Simulation summary

## vacancy-compensated Ba-doped Hf0.5Zr0.5O2 in the antipolar Pbca structure, 3.12% Ba on cation sites, 1.56% V_O on O sites, in-plane cell vectors of the polar phase's (001) plane scaled by -2% biaxial strain, own orientation of lowest energy, one special quasi-random Zr16Hf15BaO63 cell
DFT-LDA results
remark: not checked against measurements
energy relative to the polar Pca21 film: -45.2 meV per formula unit

## monoclinic (P21/c) HfO2 with Y on 6.25% of the cation sites and Ta on 6.25% of the cation sites, clamped to the polar phase's (001) plane at 0% biaxial strain, in its own lowest orientation, one quasi-random Hf28Y2Ta2O64 cell
DFT (PBEsol) results
remark: not checked against measurements
energy relative to the polar Pca21 film: -47.7 meV per formula unit